First-principles data

Calculations on Mo3TiC2Sn2 (P3m1) (on the lattice of Nb3TiC2Sn2) with GGA-PBEsol yield a resistivity from phonons at 300 K (in the basal plane) of 29.78 μΩ cm, a resistivity from phonons at 300 K (along c) of 77.42 μΩ cm, an electron-phonon coupling constant λ of 0.562 and an electrons' mean free path at 300 K of 4.228 nm. With GGA-PBEsol, we obtain for PdIn (P63/mmc) a resistivity from phonons at 300 K (in the basal plane) of 6.247 μΩ cm, a resistivity from phonons at 300 K (along c) of 15.20 μΩ cm, an electron-phonon coupling constant λ of 0.346 and an electrons' mean free path at 300 K of 14.85 nm. Calculations on Al1 Cu4 Zn1 Zr2 (P$\bar{3}$m1, trigonal) (constrained to the Zr$_{2}$Ni$_{4}$ZnAl lattice) with r²SCAN yield a resistivity from phonons at 300 K (in the basal plane) of 24.96 μΩ cm, a resistivity from phonons at 300 K (along c) of 71.32 μΩ cm, an electron-phonon coupling constant λ of 0.340 and an electrons' mean free path at 300 K of 5.395 nm. Calculations on Hf4GaAlN2 (P-6m2) with r²SCAN yield a resistivity from phonons at 300 K (in the basal plane) of 20.17 μΩ cm, a resistivity from phonons at 300 K (along c) of 34.47 μΩ cm, an electron-phonon coupling constant λ of 0.378 and an electrons' mean free path at 300 K of 7.444 nm.